We ran r2SCAN with the gap of HSE06, with independent particles on In$_{3}$Al$_{5}$O$_{12}$ [Ia-3d] and found that its thin-film extinction coefficient (k) at λ = 193 nm is 0.36 and its real part of the film's complex refractive index at 193 nm is 2.12.

We ran r2SCAN, with independent particles on HfTi$_{2}$N [C2/m] and found that its thin-film extinction coefficient (k) at λ = 193 nm is 1.99, its real part of the film's complex refractive index at 193 nm is 1.63 and its film thickness required to reach an optical density of 3 at 193 nm is 54 nm.

When Y5Se7 [C2/m] is calculated with r2SCAN+rVV10, with independent particles, the thin-film extinction coefficient (k) at λ = 193 nm is 1.91, the real part of the film's complex refractive index at 193 nm is 2.00 and the film thickness required to reach an optical density of 3 at 193 nm is 55 nm.

We ran r2SCAN, with independent particles on LaRh$_{6}$SiAs$_{3}$ [P-6m2] and found that its thin-film extinction coefficient (k) at λ = 193 nm is 1.88 and its real part of the film's complex refractive index at 193 nm is 1.89.